Computed values

| Crystal | Space group | Case | Method | Calculated band gap [eV] |
|---|---|---|---|---|
| CdSn2O5 | Cmcm, #63 | with the lattice vectors of ZnSn2O5 | PBE0@PBE | 2.9 |